Calculated properties

| Compound | Symmetry | System | Method | Remark | Result |
|---|---|---|---|---|---|
| amorphous gallium-zinc oxide (2:1 Ga:Zn) | - | O atom (neighbours Ga at 1.84 Å (which has 4 O), Ga at 1.87 Å (4 O), Zn at 1.93 Å (4 O)), non-defective cell, melt-quench realization 5, spectrum broadened by 1 eV, photon energies calibrated using the experimental ZnO peak | r2SCAN with a full core hole | not checked against measurements; a learned potential made the glass | O K-edge XANES peak height (absolute cross section, peak 1 of 2) 1.13 Mb; O K-edge absorption cross section at the 2nd of 2 peaks 0.89 Mb |
| non-crystalline HfO2 layer over a non-crystalline InGaZn4O7 underlayer | - | O atom (bonded to 1 H at 0.96 Å, 2 Zn at 2.10 to 2.14 Å and 1 In at 2.28 Å; bonded to the added H; 2.5 Å into the amorphous InGaZn4O7 from the interface) at an O vacancy with added 2 H (charge +4; 1.0 Å into the amorphous InGaZn4O7 from the interface) in a stack | r2SCAN ΔSCF on HSE06 geometries | atoms' shifts narrowly missed their lab check; one small model of the interface; includes a wider rearrangement of the stack; the passivant doesn't stay bonded at the defect | XPS binding-energy shift of O 1s from the same atom's defect-free value 2.68 eV |
| amorphous gallium-zinc oxide (1:5 Ga:Zn) | - | Zn atom (bonded to 5 O; to 4 O without the defect; 3.83 Å from the defect) at an O vacancy (charge +2; the missing O was bonded to 4 Zn; nearest metals Zn at 1.6 Å, Zn at 1.9 Å, Zn at 2.2 Å, Zn at 2.5 Å and Zn at 3.1 Å) | r²SCAN | such values missed their lab check; a learned potential made the glass; includes a lasting rearrangement of the glass; the sign means little, as η is near 1 | ⁶⁷Zn NMR quadrupolar coupling parameter C_Q -16.2 MHz; quadrupolar asymmetry 0.97 |
| MoC | P-6m2 | interstitial In | r²SCAN | not checked against measurements; it pushes an atom of C off its site | heat of solution of In from bulk indium 12.16 eV |
| amorphous indium-gallium oxide (1:5 In:Ga) | - | O atom (bonded to 3 Ga; 3.27 Å from the defect) at an O vacancy holding one H (charge +1; as H on metal; the missing O was bonded to 1 In and 2 Ga; nearest metals Ga at 1.7 Å, Ga at 1.8 Å, In at 2.6 Å, Ga at 3.3 Å and In at 3.7 Å) | HSE06 on r2SCAN geometries | such values missed their lab check; a learned potential made the glass | electric quadrupole coupling constant C_Q of the O-17 nucleus 5.74 MHz |
| the reaction CH3N* → CH2N* + H* on Al/Ru-terminated RuAl(110) | - | - | rev-vdW-DF2 | - | d(C–H) at the transition state for the bond being cleaved 1.56 Å; magnitude of the TS imaginary frequency with the slab atoms held fixed 772 cm-1; total net Bader charge of the adsorbed species in the TS geometry -0.94 e; E_ZPE(TS) − E_ZPE(IS) -0.13 eV |
| diamond(111), with one H on each top C atom | - | ordered monolayer of the alkyne C20H38 (C-H* + R-C≡CH → C-CH=CHR*, R = octadecyl), 5.21 molecules per nm², 2 per cell | rev-vdW-DF2 | this kind of calculation missed its lab check | film thickness from the topmost atom of the uncoated substrate to the topmost atom of the monolayer, ignoring hydrogen 23.5 Å |
| o-hafnium oxide | Pca21 | Sc_Hf–Si_Hf, charge 0, spin 1/2, about C1 symmetry, nucleus: O with 1 Si at 1.77 Å, 1 Sc at 2.57 Å and 1 Hf at 2.65 Å, with the most spin | DD-PBE0 on HSE06 geometries | a lower, rearranged state exists; the electron may be partly the host's own | ¹⁷O isotropic hyperfine coupling constant -47.0 MHz; ¹⁷O dipolar hyperfine coupling T (A∥ = a_iso + 2T) -119 MHz; electric quadrupole interaction constant eQV_zz/h of O-17 -11.9 MHz; spin density integrated over the atom's Voronoi cell 0.768 electrons |
| a single Sn adatom on bare Si(100), with buckled dimers (p(2×2)) | - | - | HSE06+D3(BJ)//r2SCAN+rVV10 | the same calculation in r2SCAN+rVV10 missed its lab check on metal adatoms; D3's coefficients switch near this geometry | adsorption energy relative to the free atom (negative = bound) -3.474 eV |
| decomposition of surface-bound NH2 to surface-bound NH and hydrogen adatom on Ir(100) | - | - | rev-vdW-DF2 | - | d(N–H) at the transition state for the bond being cleaved 1.49 Å; magnitude of the TS imaginary frequency with the slab atoms held fixed 1363 cm-1; total net Bader charge of the adsorbed species in the TS geometry -0.42 e; E_ZPE(TS) − E_ZPE(IS) -0.26 eV |
| otherwise clean AlN(11-20) surface | - | reaction H2(g) + Cl* → H* + HCl(g) (exchange with a surface group; the molecule's H atom bonds to the surface group's Cl atom, and the rest of the molecule stays on the surface) at a surface Al atom, adsorbate on an adjacent N: H, cell area: 1.07 nm² | r2SCAN+rVV10 | not checked against measurements; no saddle was found | intrinsic activation energy (adsorbed state to transition state) 2.23 eV |
| ruthenium monosilicide (RuSi) | Pm-3m | germanium diffusion via vacancies, substituting for Ru, as a complex with a vacant Ru site | PBEsol on r2SCAN geometries | not checked against measurements; may not be converged with the cell's size | solute–vacancy binding energy (positive = attractive) 0.30 eV |
| OH-terminated α-cristobalite SiO2(101) bearing 4.9 single Si–OH groups per square nanometer | - | O atom (in C9H17N2O3Zr; bonded to O and C; accepting an H bond from O) of the adsorbed product of the step O-Zr(C5H5)(NMe2)2* + O3 → O-Zr(C5H5)(NMe2)(NMeCH2-OOOH)* (earlier: ZrCp(NMe2)3 binds at O-H and loses NMe2 as HNMe2), adsorbed at a surface density of 0.61 × 10¹⁴ per cm² | r2SCAN ΔSCF on r2SCAN+rVV10 geometries | not checked against measurements; the product may have lower forms; less sure, as electrons probably drifted into a level that the hole pulls down | O 1s core-level shift with respect to O bound to another O in gaseous O3 -2.59 eV; ΔBE_final-state(O 1s) relative to O bonded to O in O3(g) -1.97 eV |
| amorphous In-Ga-Zn oxide (In:Ga:Zn = 2:3:1) | - | O atom (bonded to 1 In, 1 Ga and 1 Zn; 2.13 Å from the defect) at an O vacancy holding two H (charge +2; as one H on metal and a hydroxyl; the missing O was bonded to 2 In and 1 Ga; nearest metals Ga at 1.8 Å, In at 2.1 Å, In at 2.5 Å, Ga at 2.9 Å and Zn at 3.1 Å) | HSE06 on r2SCAN geometries | such values missed their lab check; a learned potential made the glass | electric quadrupole coupling constant C_Q of the O-17 nucleus -5.19 MHz |
| beta-gallium oxide | C2/m | N_O–V_O, 3-fold Ga-coordinated O site (mean distance 1.91 Å) and 4-fold Ga-coordinated O site (mean distance 2.01 Å), total magnetic moment 1 μB for q = 0 and 0 μB for q = -1, metastable configuration for q = -1 | HISS | one charge is never the lowest (negative U); the host also self-traps holes; from an extrapolated curve; such barriers missed their lab check, and real ones can be far lower | classical hole capture barrier at charge -1 from the configuration coordinate diagram 1.68 eV |
| ferroelectric lithium niobate | R3c | point defect Ag_Nb, μi = μi(pure element) for every species | rev-vdW-DF2 with HSE06 band edges | not checked against measurements | defect formation enthalpy with the Fermi energy at midgap 11.23 eV; preferred defect charge q with the electron chemical potential at mid-gap -2 e |
| GaAlSb2 | P-4m2 | B on Sb's site, an ordered alloy | HSE | a further charge may be stable | highest thermodynamically stable charge state 0.00 e; minimum stable charge state -2 e |
| Si2N2O | Cmc21 | P on Si's site next to P on Si's site, charge -1, spin 1/2, about C1 symmetry, nucleus: P with 1 O at 1.62 Å and 1 N at 1.73 Å, part of the defect and with the most spin | r2SCAN on HSE06 geometries | this charge is never the stable one | spin density integrated over the atom's Voronoi cell 0.677 electrons |
| reaction in water in which the ClO⁻ anion oxidizes the Ge–H bond of the Ge cluster model Ge(GeH3)3-H | - | +3 explicit H2O, 1 M etchant, 1-step oxidation | ωB97M-V/SMD//B3LYP-D4 | this method missed its lab check; B3LYP-D4 and ωB97M-V disagree, so the saddle may be misplaced; only the oxidant's O transfer was searched, and its Cl transfer may be much faster; ωB97M-V's barriers for Ge and SiGe are far above those from measured etch rates | gas-phase electronic energy term in the Gibbs free energy barrier ΔG‡ at 25 °C 51.2 kJ/mol; continuum solvation correction ΔΔG_solv to the free-energy barrier at 25 °C 14.3 kJ/mol; zero-point component ΔE_ZPE of the Gibbs activation energy at 25 °C -4.5 kJ/mol; thermal contribution to the activation enthalpy (excluding zero-point energy) at 25 °C 4.4 kJ/mol; entropy correction (-TΔS) to the Gibbs activation energy at 25 °C 43.4 kJ/mol |
| bare GaAs(110) | - | etch step CH3Cl(g) → CH3 (on 1 As) + Cl (on 1 Ga) (CH3Cl breaking its C-Cl bond), 1.35 nm² cell | HSE06-D3(BJ)//r2SCAN+rVV10 | not checked against measurements | barrier height ΔE‡ above the adsorbed pre-reaction complex 0.73 eV; transition-state energy minus the sum of the isolated reactant energies 0.16 eV; reverse barrier height 1.73 eV; overall energy barrier (largest rise from any state to a later one) 0.73 eV |
| AlClI2(ads) → AlClI(ads) + I(ads) on Al/Cu-terminated η2-CuAl(001) in the b < c < a axis setting | - | - | rev-vdW-DF2 | - | d(Al–I) at the transition state for the bond being cleaved 3.92 Å; magnitude of the TS imaginary frequency with the slab atoms held fixed 23 cm-1; total net Bader charge of the adsorbed species in the TS geometry -0.55 e; E_ZPE(TS) − E_ZPE(IS) -0.01 eV |
| WF6 adsorbed on hydroxylated α-Al2O3(1-102), with 4.1 terminal OH and 4.1 bridging OH per nm² | - | coverage 0.82 per nm², intact | HSE06-D3//r2SCAN+rVV10 | not checked against measurements; a bond of the surface opens | adsorption energy, defined as E(adsorbate/surface) − E(surface) − E(free adsorbate) -2.57 eV |
| titanium disilicide (TiSi2) | Fddd | Cl on Si's site near Si on Ti's site, a < b < c | r²SCAN | - | defect relaxation volume (192-site supercell) 7.5 Å^3; shortest defect–Ti distance 2.43 Å; net atomic charge of the Cl defect atom from Bader analysis -0.78 e |
| 4H-silicon carbide | - | O_C–Sc_Si, hexagonal C site plus cubic (k) Si site, M(q = +1) = 0 μ_B, M(q = 0) = 1 μ_B | r²SCAN | from an extrapolated curve; such values missed their lab check | Franck–Condon shift dFC in charge state 0, from the geometry of charge state +1 0.83 eV; SHR in charge state 0, from the geometry of charge state +1 20 |